Calculated properties

| Crystal | Symmetry | Case | Method | Result |
|---|---|---|---|---|
| monoclinic ordered RuGe0.5Si0.5 | P21, #4 | +1.6% uniaxial deformation along [010] | PBE | longest distance from Ru to its first shell of neighbours 2.989 Å; mean transverse strain -0.563 % |
| orthorhombic CoIrRuTa | Pmmm, #47 | +0.8% uniaxial deformation along [100] | r2SCAN | longest distance from Ru to its first shell of neighbours 2.702 Å; mean transverse strain -0.304 % |
| orthorhombic PtRu3 | Pmm2, #25 | +1.6% uniaxial deformation along [010] | PBEsol | longest distance from Ru to its first shell of neighbours 2.742 Å; mean transverse strain -0.415 % |
| monoclinic SnRu2SeS2 | Pc, #7 | ε_biax = +2% in the (010) plane | PBE | longest distance from Ru to its first shell of neighbours 2.833 Å; strain normal to the (010) plane -1.026 % |